Calculated properties

double perovskite TiZnGd2O6 was studied in derived from displacements and Berry phases for the dielectric response (r2SCAN), where its lowest IR-active phonon frequency equals 100 cm-1.

HfMnSr2O6 (space group I4/m) was studied in derived from displacements and Berry phases for the dielectric response (r2SCAN), where its lowest IR-active phonon frequency equals 137 cm-1.